DFT results

ZrCuAl2 in R-3m, #166 by r2SCAN meta-GGA → net spin moment 0.0 μ_B/atom
ZrTiAl2 in P4/mmm, #123 by r2SCAN meta-GGA (remark: the magnetic order is undecided) → net spin moment 0.0 μ_B/atom
Ba2ScO3F in P4/nmm, #129 by DFT (PBE) → net spin moment 0.0 μ_B/atom
La4AuSbO4 in Cmmm, #65 by DFT (PBE) → net spin moment 0.0 μ_B/atom
Tl3W2Br9 in P-3m1, #164 by r2SCAN+rVV10 → net spin moment 0.0 μ_B/atom
Mg2Ni5B4 in Fmmm by r2SCAN meta-GGA → net spin moment 0.0 μ_B/atom
Ba2NiRhO6 in Fm-3m, #225 by DFT (PBE) → net spin moment 0.5 μ_B/atom
Ta6Ni16Be7 in Fm-3m by r2SCAN meta-GGA → net spin moment 0.0 μ_B/atom